Calculated properties

Formula	Symmetry	System	Functional	Remark	Result
Cd2GaTaAs4	Pmm2	-	rev-vdW-DF2	doubtful: the pseudopotential, basis or grid may have caused an error; without LO-TO splitting	highest zone-center phonon 249 cm⁻¹
PtCo3GeSi3	Pm	+2.4% biaxial strain in the (001) plane	r²SCAN	-	calculated band gap 0.0 eV
Ba1 O6 Sr1 Ti2	Fm3̄m	+1% (111) biaxial strain	GGA-PBE	-	volume 13 Å³ per atom
GeSiO4	P21/c	-	PBE0	-	calculated band gap 5.4 eV